polar orthorhombic (Pca21) Hf₀.₅Zr₀.₅O₂ with Sc on 12.5% of the cation sites and Mo on 6.25% of the cation sites, fully relaxed Hf₁₃Zr₁₃Sc₄Mo₂O₆₄ supercell, one special quasi-random structure by r²SCAN+rVV10 → mean net Bader charge of Sc 2.13 e, mean net Bader charge of Hf 2.73 e, mean net Bader charge of Zr 2.69 e, mean net Bader charge of Mo 2.84 e, mean net Bader charge of O -1.32 e
non-polar orthorhombic (Pbcn) HfO2 with Sc on 12.5% of the cation sites and Mo on 6.25% of the cation sites, stress-free, one quasi-random Hf26Sc4Mo2O64 cell by r²SCAN+rVV10 → mean net Bader charge of Sc 2.14 e, mean net Bader charge of Hf 2.73 e, mean net Bader charge of Mo 2.88 e, mean net Bader charge of O -1.33 e